First-principles data

r2SCAN with half a core hole run on In-Zn-O in the amorphous phase (In:Zn at. ratio 1:5), O atom (neighbours Zn at 1.91 Å (which has 3 O), Zn at 1.98 Å (4 O), Zn at 2.05 Å (4 O), In at 2.27 Å (5 O); 1.65 Å from the defect) at an O vacancy (charge +2; the missing O was bonded to 4 Zn; nearest metals Zn at 1.9 Å, Zn at 2.2 Å, Zn at 2.5 Å, Zn at 2.5 Å and Zn at 3.3 Å), spectrum broadened by 1 eV, photon energies calibrated using the experimental ZnO peak (remark: such values missed their lab check; a learned potential made the glass) finished: onset of the O K-edge absorption (where the cross-section reaches 0.25 Mb) = 531.76 eV, centroid of the O K-edge absorption (over 528 to 548 eV) = 538.72 eV, peak energy of the O K-edge absorption (1st of 4 peaks) = 533.9 eV, peak energy of the O K-edge absorption (2nd of 4 peaks) = 538.4 eV, peak energy of the O K-edge absorption (3rd of 4 peaks) = 543.4 eV, peak energy of the O K-edge absorption (4th of 4 peaks) = 546.2 eV